Simulation summary

GGA-PBEsol gives germanium atoms randomly occupying silicon lattice sites in nickel monosilicide (NiSi) in Pnma (Si-site fraction 12%, overall site fraction 6.2/100) a typical Ge–Ge nearest-neighbor distance of 3.19 Å, a typical separation of Ge from its nearest Si neighbour of 2.71 Å, a typical separation of Ge from its nearest Ni neighbour of 2.32 Å, a typical Si–Si nearest-neighbor distance of 2.65 Å, a typical separation of Si from its nearest Ni neighbour of 2.27 Å and a typical Ni–Ni nearest-neighbor distance of 2.64 Å.
GGA-PBEsol predicts that germanium atoms randomly occupying silicon lattice sites in moly disilicide (MoSi$_{2}$) in I4/mmm (Si-site fraction 18%, overall site fraction 12.2/100) has a typical Ge–Ge nearest-neighbor distance of 2.68 Å, a typical separation of Ge from its nearest Mo neighbour of 2.62 Å, a typical separation of Ge from its nearest Si neighbour of 2.62 Å, a typical Mo–Mo nearest-neighbor distance of 3.19 Å, a typical separation of Mo from its nearest Si neighbour of 2.58 Å and a typical Si–Si nearest-neighbor distance of 2.58 Å.